| compound | symmetry | case | functional | remark | result |
|---|---|---|---|---|---|
| Au2Y | I4/mmm | (100) surface orientation, in-plane transport direction orthogonal to [010], no grain boundaries, purely diffuse surface scattering | r²SCAN + a Boltzmann size-effect model | not checked against measurements; its bulk resistivity comes from a calculation that missed its lab check | thin-film resistivity at 295 K and 5 nm thickness 19.0 uOhm cm; thin-film resistivity at 295 K and 10 nm thickness 14.5 uOhm cm; thin-film resistivity at 295 K and 20 nm thickness 11.8 uOhm cm |
| wurtzite AlN | P63mc | interstitial Li, charge +1, no free-carrier scattering, 1e20 defects/cm³, averaged over directions | PBEsol (partly with r²SCAN force constants) + T-matrix and Boltzmann transport | the same calculation in r2SCAN missed its lab check on dopants that give free carriers; the defect's scattering is probably a little low | lattice thermal conductivity reduction at 300 K 31 %; additional thermal resistivity at 300 K 1.4 m K/kW |
| Σ27 (115)[1-10] symmetric tilt grain boundary in fluorite NiSi2 | - | - | DFT-r2SCAN | - | distance from the centre of the largest interstitial void to the nearest atomic nucleus 2.44 Å |
| V_N near the interface of SiO2 and Si3N4, with SiO2 on top | - | d = 1.1 Å from interface 1 into a-SiO2, local coordination 3 × Si, E_F = E_V (a-Si3N4), μ ref. N2 molecule | HISS | one site in one model; the defect moves or rebonds away from this site; not converged with the cell's size; not checked against measurements | formation energy (q = +1) 0.40 eV |
| clean TiN(100) | - | reaction MoCp2H2 → MoH2(C5H5)* + C5H5* (MoCp2H2 = bis(cyclopentadienyl)dihydridomolybdenum) at a full inhibitor layer of butanethiol (bound by BuSH → C4H9S* + ½ H2; 5.6 per nm²), 1.78 nm² surface unit cell, gas-phase pressure of 10 Pa | transition-state theory on r²SCAN+rVV10 | not checked against measurements; from a constrained structure, not a true saddle; the inhibitors move aside, over an unknown barrier; the reference layer relaxed to a lower form; with estimated vibrations | base-10 logarithm of the Arrhenius A factor for reaction from the adsorbed precursor state in s⁻¹ at 250 °C 12.3; log k (base 10, k in s⁻¹) for the surface reaction from the adsorbed state at 250 °C -63.8 |
| bare W(110) versus amorphous HfO2 with 6.7 OH per nm² | - | initial uptake of MoO2Cl2 after the inhibitor 3-hexyne (100 Pa; a layer with a one-molecule gap in each cell wherever it stays), precursor at 10 Pa | transition-state theory on rev-vdW-DF2//r²SCAN+rVV10 (no better than guessing on published processes) | this method missed its lab check on sticking probabilities; first steps on ideal surfaces, not a film's selectivity; one patch of a glass that a learned potential made; this approach missed its lab check on selectivity; uptake on W(110) may be too high | log10 of the W(110)/HfO2 uptake rate ratio at 250 °C 0.0; log10 of the W(110)/HfO2 uptake rate ratio at 400 °C 0.1; log10 of the W(110)/HfO2 uptake rate ratio at 550 °C 0.4 |
| reaction RuCl* + H* → Ru* + HCl* on Ru/Si-terminated CsCl-type RuSi(110) | - | - | r²SCAN+rVV10//rev-vdW-DF2 | this method puts whole depositions too far uphill | reaction energy relative to isolated adsorbed species, without coadsorbate interactions 1.44 eV |
| bare Si(100), with buckled dimers (p(2×2)) | - | reaction PH2(tBu) → PH(tBu)* + H* (PH2(tBu) = (tert-butyl)phosphine), 1.18 nm² cell | HSE06-D3(BJ)//r²SCAN+rVV10 | not checked against measurements | ΔE, separated reactants → adsorbed products, annealed surface -2.40 eV |